Simulation summary

With r²SCAN, we obtain for the hcp Re(0001) / fcc Rh(111) junction (listed from the bottom up, strained by up to 1.3%, close-packed rows parallel) (remark: an idealized interface) a Bader charge per area on the lower Re (positive = electron loss) of 3.0 e/nm² and a net sheet charge density of the upper Rh (Bader partitioning) of -3.0 e/nm².